Simulation summary

At the rev-vdW-DF2 level, an isolated sheet of 1T'-WTe2 (P2_1/m) (3 layers) shows a density of states within about 0.2 eV of the Fermi level of 0.191 states/eV per atom.